First-principles data

Task: estimate the PET-MAD-S 1.6 (machine-learned potential) result for orthorhombic PSe2F (space group Amm2, no. 38).
Answer: volume 28.3 Å^3/atom